crystal  space group  functional  remark  energy of mixing from In4SSeTe4 and Bi4SSeTe4 in the Cm structure [meV/atom]
In2Bi2SSeTe4  Cm  r2SCAN  doubtful: it includes the strain energy of another functional's geometry  11.86